First-principles data

crystal; space group; functional; D(E_F) with spin-orbit interaction [per eV per atom]
Cu5Sb; Cmmm; DFT (r2SCAN); 0.29